Sn4Pb2S3Te3 (space group Pm) was studied in GGA-PBEsol, where its average Pb-site bond length (6 nearest neighbors) equals 3.089 angstrom.

Within r²SCAN, Ba₂SrPbS₄ (space group #10) is found to have an average Pb-site bond length (6 nearest neighbors) of 3.061 angstrom.

Within HSE, PbZrP₂O₈ (space group #12) is found to have an average Pb-site bond length (6 nearest neighbors) of 2.674 angstrom.

Pb₇Se₆Te (space group #12) was studied in r²SCAN, where its average Pb-site bond length (6 nearest neighbors) equals 3.116 angstrom.

Within HSE, Pb₂SiS₄ (lead thiosilicate) (space group #11) is found to have an average Pb-site bond length (6 nearest neighbors) of 3.102 angstrom.